PBEsol+DMFT predicts that a nickel atom occupying a manganese lattice site in intermetallic CaMn4Al8 (I4/mmm, #139) (dopant: Ni, 12.5%) has a maximum dynamically screened moment of a d shell in the paramagnetic state of 2.332 Bohr magnetons and a largest instantaneous d-electron local moment of 2.817 Bohr magnetons. PBEsol+DMFT gives a chlorine atom occupying a carbon lattice site in CGaMo2 MAX phase (substituted fraction x = 1/8) a maximum dynamically screened moment of a d shell in the paramagnetic state of 0.127 Bohr magnetons and a largest instantaneous d-electron local moment of 1.756 Bohr magnetons. PBEsol+DMFT gives scandium titanium tin oxide (Sc2Ti2Sn2O) (I4/mmm, #139) a maximum dynamically screened moment of a d shell in the paramagnetic state of 0.348 Bohr magnetons and a largest instantaneous d-electron local moment of 1.654 Bohr magnetons. PBEsol+DMFT predicts that zirconium molybdenum carbide (Zr4MoC4) (I4/m, #87) has a maximum dynamically screened moment of a d shell in the paramagnetic state of 0.178 Bohr magnetons and a largest instantaneous d-electron local moment of 1.754 Bohr magnetons. PBEsol+DMFT predicts that a vanadium atom occupying a tantalum lattice site (17-fold site) in NSi3Ta5 (P6_3/mcm, #193) (dopant: V, 5%) has a maximum dynamically screened moment of a d shell in the paramagnetic state of 0.306 Bohr magnetons and a largest instantaneous d-electron local moment of 1.891 Bohr magnetons. PBEsol+DMFT predicts that the (001) surface plane of manganese nickel germanide (MnNiGe) (Pnma, #62) (7.0 Å thick film) has a maximum dynamically screened moment of a d shell in the paramagnetic state of 3.613 Bohr magnetons and a largest instantaneous d-electron local moment of 3.741 Bohr magnetons. PBEsol+DMFT gives a molybdenum atom occupying a chromium lattice site in strontium manganese chromium oxide (SrMnCr2O8) (P-3, #147) (substituted fraction x = 1/6) (remark: not the ground state) a maximum dynamically screened moment of a d shell in the paramagnetic state of 4.662 Bohr magnetons and a largest instantaneous d-electron local moment of 4.700 Bohr magnetons. PBEsol+DMFT predicts that HfO8SiTi2 (P2, #3) has a maximum dynamically screened moment of a d shell in the paramagnetic state of 0.037 Bohr magnetons and a largest instantaneous d-electron local moment of 1.163 Bohr magnetons. PBEsol+DMFT gives intermetallic Ir2RhAl4 (P2/m, #10) a maximum dynamically screened moment of a d shell in the paramagnetic state of 0.046 Bohr magnetons, a largest instantaneous d-electron local moment of 1.084 Bohr magnetons and a quasiparticle mass enhancement of 1.016. PBEsol+DMFT predicts that a manganese atom occupying an iron lattice site (next to 4 Fe and 4 Si) in D03 Fe3Si (dopant: Mn, 8.33%) has a maximum dynamically screened moment of a d shell in the paramagnetic state of 2.255 Bohr magnetons and a largest instantaneous d-electron local moment of 2.546 Bohr magnetons. PBEsol+DMFT gives intermetallic CrRh2Pt3 (Cm, #8) a maximum dynamically screened moment of a d shell in the paramagnetic state of 1.463 Bohr magnetons, a largest instantaneous d-electron local moment of 2.535 Bohr magnetons and a quasiparticle mass enhancement of 1.559. PBEsol+DMFT predicts that a gallium atom occupying a zinc lattice site in manganese zinc carbide (Mn3ZnC) (Pm-3m, #221) (substituted fraction x = 1/7) has a maximum dynamically screened moment of a d shell in the paramagnetic state of 2.677 Bohr magnetons and a largest instantaneous d-electron local moment of 3.075 Bohr magnetons. PBEsol+DMFT gives a (10-10) film of intermetallic Mn3Sn (thickness: approx. 9 Å) a maximum dynamically screened moment of a d shell in the paramagnetic state of 2.668 Bohr magnetons and a largest instantaneous d-electron local moment of 3.092 Bohr magnetons. PBEsol+DMFT predicts that tungsten iron phosphide (W2Fe3P) (P6_3/mmc, #194) has a maximum dynamically screened moment of a d shell in the paramagnetic state of 0.520 Bohr magnetons and a largest instantaneous d-electron local moment of 1.800 Bohr magnetons. PBEsol+DMFT gives cubic perovskite BaFeO3 a maximum dynamically screened moment of a d shell in the paramagnetic state of 3.808 Bohr magnetons and a largest instantaneous d-electron local moment of 3.965 Bohr magnetons. PBEsol+DMFT gives As substituting for Mn in MnAl (Pm-3m) (1 in 16) a maximum dynamically screened moment of a d shell in the paramagnetic state of 2.219 Bohr magnetons and a largest instantaneous d-electron local moment of 2.726 Bohr magnetons. PBEsol+DMFT predicts that the (110) surface of Mn5Fe2Ni3 (P4/mmm) (4.0 Å film) has a maximum dynamically screened moment of a d shell in the paramagnetic state of 3.853 Bohr magnetons and a largest instantaneous d-electron local moment of 3.945 Bohr magnetons. PBEsol+DMFT predicts that C40 Si2Ti (P6_222, #180) has a maximum dynamically screened moment of a d shell in the paramagnetic state of 0.068 Bohr magnetons, a largest instantaneous d-electron local moment of 1.636 Bohr magnetons and a quasiparticle mass enhancement of 1.096. PBEsol+DMFT predicts that a sheet of cobalt telluride (CoTe) (P4/nmm, #129) (3-layer slab) has a maximum dynamically screened moment of a d shell in the paramagnetic state of 0.245 Bohr magnetons, a largest instantaneous d-electron local moment of 1.456 Bohr magnetons and a quasiparticle mass enhancement of 1.397. PBEsol+DMFT predicts that Ir2CoZn (R3m) has a maximum dynamically screened moment of a d shell in the paramagnetic state of 0.856 Bohr magnetons, a largest instantaneous d-electron local moment of 1.609 Bohr magnetons and a quasiparticle mass enhancement of 1.793. PBEsol+DMFT gives Fe substituting for Zn in Cu2ZnSnS4 (I-4) (1 in 4) a maximum dynamically screened moment of a d shell in the paramagnetic state of 3.806 Bohr magnetons and a largest instantaneous d-electron local moment of 3.857 Bohr magnetons. PBEsol+DMFT predicts that Co substituting for Mn (11-fold site) in Mn5FeGe3 (P63/mcm) (1 in 20) has a maximum dynamically screened moment of a d shell in the paramagnetic state of 2.322 Bohr magnetons and a largest instantaneous d-electron local moment of 2.837 Bohr magnetons. PBEsol+DMFT gives the (010) surface plane of barium strontium iron oxide (BaSr2FeO5) (Immm, #71) (11.7 Å thick film) a maximum dynamically screened moment of a d shell in the paramagnetic state of 4.473 Bohr magnetons and a largest instantaneous d-electron local moment of 4.531 Bohr magnetons. PBEsol+DMFT gives the (010) surface plane of strontium copper cobalt fluoride (SrCuCo2F8) (Cmmm, #65) (7.2 Å thick film) a maximum dynamically screened moment of a d shell in the paramagnetic state of 2.927 Bohr magnetons and a largest instantaneous d-electron local moment of 2.939 Bohr magnetons.